1. Ga2AlPTe3 (Cm): PET-OMAD-S (machine-learned potential) bulk modulus B 42 GPa
2. KTlH2Br4 (I422): GGA-PBEsol bulk modulus B 16 GPa
3. BaIn2 (P6/mmm): LDA bulk modulus B 36 GPa
4. K₂Mg₂PAs (P4mm): GGA-PBEsol bulk modulus B 31 GPa
5. ScNi (R-3m): PET-OMAD-S (machine-learned potential) bulk modulus B 111 GPa
6. ScZr₂Al (I4/mmm): GGA-PBEsol bulk modulus B 91 GPa
7. NaInRuH6 (P312): HSE06 bulk modulus B 44 GPa
8. MgPbTi₂O₆ (Pmm2): GGA-PBEsol bulk modulus B 65 GPa
9. LaIr2Ga2 (I4/mmm): GGA-PBEsol bulk modulus B 135 GPa
10. Sc₃MnIn₂ (P4/mmm): r²SCAN (remark: doubtful) bulk modulus B 70 GPa
11. ScPO₄ (P2₁/c): PET-MAD-S 1.6+D3(BJ) (machine-learned potential) bulk modulus B 218 GPa
12. TaNb3Pd8 (C2/m): PET-MAD-S 1.6 (machine-learned potential) bulk modulus B 190 GPa
13. CdZn₅S₄Te₂ (P3m1): GGA-PBEsol bulk modulus B 62 GPa
14. AgRhSnS₄ (Imma): GGA-PBEsol bulk modulus B 90 GPa
15. Cd₂Pb₂BiAs₃ (C2): PET-MAD-S 1.6 (machine-learned potential) bulk modulus B 42 GPa
16. NaCa2AgBr6 (R3): PET-OMat-S (machine-learned potential) bulk modulus B 24 GPa